Calculated properties

When Pb in contact with InGaP₂(110) is calculated with r²SCAN with HSE06 band edges (remark: this method failed a lab check: a barrier's change between two contacts on one III–V crystal; this method failed a lab check: a barrier's change between two nitrides or other such compounds on Si or Ge), the n-type Schottky barrier is 1.05 eV and the p-type Schottky barrier is 0.68 eV.

We ran r²SCAN with HSE06 band edges on Hf₃Ge₂ in contact with CdSe(0001) (remark: this method failed its lab check) and found that its n-type Schottky barrier is -0.35 eV and its p-type Schottky barrier is 1.76 eV.